Relaxed structures from a DFT study of Mg on Hf's site next to interstitial Cu in HfO2 (P21/c)

They can include metastable forms, forms that only their symmetry keeps from distorting, and reference structures, such as a clean host or a free molecule. Many lattices were held, and may come from another functional. Learned potentials proposed many of the starting structures, and made any amorphous part.

A supercell with the defect (1 Cu, 47 Hf, 1 Mg and 96 O atoms, charge -3), relaxed in r2SCAN:
145
Lattice="-4.2489 10.3633 -5.2169 4.2489 10.3633 5.2169 11.0918 -5.1816 -5.2374" pbc="T T T"
Hf 7.719 5.428 -8.935
O 6.197 6.509 -7.939
O 6.679 3.835 -7.727
O 6.752 9.108 -7.646
O 8.472 0.871 -7.033
O 8.514 6.081 -7.048
O 8.5 11.272 -7.047
O 3.286 5.878 -6.875
Hf 5.092 4.972 -6.755
Hf 5.115 10.125 -6.785
Hf 2.169 7.573 -6.384
Hf 7.283 7.567 -6.355
Hf 7.296 2.373 -6.322
O 9.032 -1.729 -6.123
O 3.953 3.391 -6.044
O 9.017 3.468 -6.043
O -1.24 8.636 -6.008
O 9.033 8.647 -6.038
O 3.909 8.657 -6.033
O 10.846 6.43 -5.363
O 5.74 11.615 -5.353
O 5.734 1.262 -5.336
O 10.818 1.255 -5.34
O 0.579 6.422 -5.293
O 5.728 6.452 -5.334
O 0.626 11.638 -5.329
O 10.832 11.605 -5.343
O 6.23 3.943 -5.116
O 1.077 9.114 -5.087
O 6.216 9.096 -5.098
Mg 9.916 -2.503 -4.368
O 8.03 1.762 -4.415
O 2.923 6.92 -4.413
O 8.056 6.899 -4.44
O -2.143 12.086 -4.416
O 2.944 12.074 -4.429
O 8.046 12.071 -4.427
Hf 9.77 7.988 -4.154
Hf 4.654 2.812 -4.142
Hf 9.765 2.812 -4.144
Hf -0.46 7.979 -4.124
Hf 4.639 7.981 -4.146
Hf -0.454 13.183 -4.138
Hf 4.667 13.186 -4.142
Hf 9.752 13.189 -4.127
Hf 11.987 5.391 -3.751
Hf 6.881 0.237 -3.685
Hf 11.938 0.168 -3.72
Hf 1.754 5.416 -3.718
Hf 6.877 5.414 -3.708
Hf 1.759 10.577 -3.71
Hf 6.864 10.569 -3.712
Hf 11.979 10.572 -3.711
Hf 6.879 15.859 -3.643
O 8.668 -0.805 -3.487
Cu 7.576 -2.411 -3.414
O 3.486 4.326 -3.438
O 8.597 4.323 -3.425
O -1.639 9.497 -3.415
O 3.478 9.495 -3.423
O 8.581 9.474 -3.423
O 3.442 14.635 -3.406
O 8.578 14.64 -3.376
O 10.425 6.506 -2.753
O 5.294 1.386 -2.715
O 10.413 1.362 -2.736
O 0.189 6.521 -2.704
O 5.31 6.523 -2.726
O 0.197 11.695 -2.733
O 5.301 11.68 -2.746
O 10.403 11.695 -2.733
O 5.079 16.812 -2.655
O 0.68 3.851 -2.528
O 5.806 3.875 -2.504
O 10.913 3.858 -2.518
O 0.679 9.026 -2.494
O 5.792 9.024 -2.492
O 10.904 9.025 -2.538
O 0.664 14.205 -2.504
O 5.764 14.18 -2.506
O 5.638 -1.187 -2.44
O 12.775 6.067 -1.959
O 2.477 0.9 -1.835
O 7.628 0.885 -1.814
O 2.507 6.049 -1.816
O 7.631 6.069 -1.818
O 2.501 11.221 -1.815
O 7.609 11.21 -1.814
O 2.439 16.366 -1.762
Hf 4.151 -0.193 -1.487
Hf -0.899 4.932 -1.5
Hf 4.235 4.975 -1.535
Hf 9.354 4.976 -1.522
Hf -0.899 10.142 -1.539
Hf 4.224 10.137 -1.532
Hf 9.347 10.133 -1.53
Hf -0.905 15.332 -1.531
Hf 4.217 15.321 -1.506
Hf 1.318 2.405 -1.097
Hf 6.44 2.38 -1.098
Hf 11.55 2.384 -1.099
Hf 1.313 7.535 -1.085
Hf 11.625 7.514 -1.119
Hf 6.471 7.563 -1.065
Hf 1.321 12.734 -1.104
Hf 6.453 12.737 -1.109
Hf 1.301 17.912 -1.074
O 3.076 3.46 -0.825
O 8.149 3.482 -0.816
O 13.256 3.488 -0.806
O 3.035 8.632 -0.823
O 8.175 8.649 -0.788
O 3.036 13.789 -0.816
O -0.131 1.206 -0.167
O 4.874 6.44 -0.12
O 9.977 6.462 -0.138
O 4.875 11.614 -0.142
O 0.313 3.934 0.07
O 5.372 3.938 0.106
O 10.457 3.944 0.094
O 0.241 9.09 0.1
O 5.342 9.098 0.108
O 10.506 9.148 0.063
O 0.256 14.28 0.106
O 5.369 14.277 0.101
O 0.232 19.447 0.133
O 12.539 6.588 0.516
O 2.061 6.876 0.788
O 7.203 6.888 0.808
O 2.075 12.07 0.767
O 7.178 12.089 0.799
O 2.047 17.276 0.825
Hf 3.771 7.972 1.077
Hf 9.003 7.972 1.13
Hf 3.789 13.167 1.071
Hf 6.022 5.407 1.526
Hf 6.011 10.572 1.508
O 2.616 4.322 1.793
O 2.603 9.462 1.782
O 7.685 9.478 1.8
O 2.623 14.691 1.768
O 4.425 6.521 2.488
O 4.423 11.699 2.459
O 4.909 9.03 2.73
Hf 3.358 10.156 3.697
